At the vdW-DF3-opt1 level, LaAl (Cmcm) (remark: doubtful: it includes the strain energy of another functional's geometry) shows a formation energy from the elements of -0.4 eV per atom.
At the vdW-DF2 level, a neutral H interstitial in TaMo15 (Pm-3m) (32-atom cell, Ta-rich) (remark: doubtful: it includes the strain energy of another functional's geometry) shows a formation enthalpy of 1.1 eV.
According to DFT-HSE06, a neutral Sc vacancy in Sc2SbBi (R-3m) (28-atom cell, from the pure elements) (remark: doubtful: it includes the strain energy of another functional's geometry) has a formation enthalpy of 3.8 eV.
According to DFT-HSE06, a substitutional iron impurity at the manganese site in CsMnCl3 (Pm-3m) (1 out of 8) has a calculated ε(lowest unoccupied) − ε(highest occupied) of 3.951 eV, a net spin magnetisation per cell of 1 Bohr magnetons and a maximum local spin moment of 4.531 Bohr magnetons.